DFT results

When trigonal BaZrTeO6 in P312, trigonal (temperature: 300) is calculated with Boltzmann equation in r²SCAN, the Tr(κL)/3 at 300 K from DFT (r2SCAN) and the Boltzmann transport equation is 4.13 W/m-K, the smallest principal value of the lattice thermal conductivity tensor at 300 K calculated with the r²SCAN functional is 2.80 W/m-K, the ratio of the largest to the smallest principal lattice thermal conductivity at 300 K calculated with r2SCAN is 1.7, the average frequency-normalised phonon broadening at 300 K at the r2SCAN level is 1.5 % and the off-diagonal fraction κOD/κL at 300 K (BTE, r2SCAN) is 3.62 %.

We ran Boltzmann equation in PET-MAD, on a structure that the potential relaxed and DFT didn't on rhombohedral MgAlSbTe in R3m, rhombohedral (temperature: 300) and found that its average lattice thermal conductivity at 300 K from the Boltzmann transport equation with a machine-learned potential is 18.63 W/m-K, its BTE-calculated κ_latt in the direction of easiest heat flow at 300 K (ML interatomic potential) is 20.75 W/m-K, its MLIP-BTE phonon thermal conductivity at 300 K, minimised over all directions is 14.38 W/m-K, its κL,max/κL,min at 300 K (MLIP, BTE) is 1.44, its MLIP-BTE average κ_lat at 300 K with no isotope scattering is 19.67 W/m-K and its average phonon linewidth-to-frequency ratio at 300 K from the Boltzmann transport equation with a machine-learned interatomic potential is 0.45 %.

When tetragonal LaYO2Te in I4mm, tetragonal is calculated with r²SCAN, the mean atomic volume is 20.8 Å³/atom.

When tetragonal Mg3(SO4)2(OH)2 in P43212, tetragonal is calculated with r²SCAN, the crystal density is 2.77 g/cm3, the signed distance to the hull of all other phases (positive above) is -25 meV/atom and the cohesive energy is 4.67 eV per atom.

We ran r²SCAN on trigonal Sc3ZrTc8 in P3m1, trigonal and found that its formation energy per atom is -0.34 eV per atom.

When monoclinic Sn4PS2Cl in C2, monoclinic is calculated with r²SCAN+rVV10, the bulk modulus B0 is 26 GPa.

We ran linear response in r²SCAN on Zr2H3Se in P-3m1 and found that its λep (r2SCAN) is 0.34.

We ran r²SCAN on the (10-2) surface of LiBa4Ge2ON5 in P-1 and found that its γ_surf is 0.55 J/m2.

We ran AMSET without the carriers' screening of phonons (r²SCAN's bands fitted to HSE06's, with spin-orbit coupling) on Si2TeS in P21 (temperature: 900, bands: hse06, carriers: holes, doping: 19) and found that its AMSET-calculated hole mobility μh at 900 K is 8 cm² V⁻¹ s⁻¹, its second-best-axis μp at 900 K computed with AMSET is 5 cm² V⁻¹ s⁻¹, its fraction of hole scattering due to polar phonons in the pure crystal at 900 K is 84 %, its hole POP scattering rate at 900 K (undoped crystal) is 159.3 per ps, its hole drift mobility μ computed using AMSET at a carrier density of 10¹⁹ cm⁻³ and 900 K is 8 cm² V⁻¹ s⁻¹ and its electrical conductivity σ computed with AMSET for 10¹⁹ cm⁻³ hole doping at 900 K is 13 S/cm.

We ran r²SCAN+U on tetragonal MoO(OH) in I4/m, tetragonal and found that its bulk modulus B0 is 58 GPa.

We ran HSE on hexagonal barium germanate (BaGeO3) in P63cm, hexagonal and found that its mean atomic volume is 14.3 Å³/atom.

When hexagonal Gd2Si3O9 in P63/mcm, hexagonal is calculated with r²SCAN, the magnetic moment per atom is 0.00 μB/atom.

We ran r²SCAN on the trigonal KNaPbCd3O6(11-23) surface in P3112, trigonal and found that its γ_surf is 0.68 J/m2.

When tetragonal Cs2ErAlO4 in I-4, tetragonal is calculated with PBE0, the formation energy per atom is -2.66 eV per atom.

We ran r²SCAN+U on triclinic NiGaO3 in P-1, triclinic and found that its crystal density is 6.21 g/cm3 and its signed distance to the hull of all other phases (positive above) is 113 meV/atom.

We ran r²SCAN on tetragonal PdIBr in I-4, tetragonal and found that its crystal density is 5.65 g/cm3, its signed distance to the hull of all other phases (positive above) is 22 meV/atom and its cohesive energy is 2.57 eV per atom.